Calculated properties

Within HSE06 hybrid DFT, bismuth substituting for cerium in ceria (CeO₂) in Fm3̄m, cubic is found to have a distance from the Bi atom to its nearest neighbour, O (charge +1) of 2.26 Å, a displacement of the Bi atom from the lattice site (charge +1) of 0.00 Å, a distance from the Bi atom to its nearest neighbour, O (charge -1) of 2.44 Å and a displacement of the Bi atom from the lattice site (charge -1) of 0.00 Å.